## wurtzite GaN with Sr on 12.5% of the cation sites and Hf on 12.5% of the cation sites, stress-free, one quasi-random Ga36Sr6Hf6N48 cell, single domain
DFT (LDA) results
remark: not checked against measurements
elastic modulus C11: 254 GPa
elastic modulus C12: 125 GPa
elastic modulus C13: 109 GPa
elastic modulus C33: 261 GPa
elastic modulus C44: 65 GPa